Q: What does r²SCANh, of the electrons alone, at long wavelengths give for monoclinic K2AgAuS2 (space group C2/m)?
A: The birefringence Δn is 0.403 and the n is 2.041.

Task: estimate the r²SCAN, of the electrons alone, at long wavelengths result for cubic spinel Zn2SiO4.
Answer: birefringence Δn 0.000 and n 1.911
In experiments on Zn2SiO4 (willemite, R-3), the refractive index is 1.691 (at 589 nm). In experiments on Zn2SiO4 (β), the size of the birefringence is 0.009 (at 589 nm).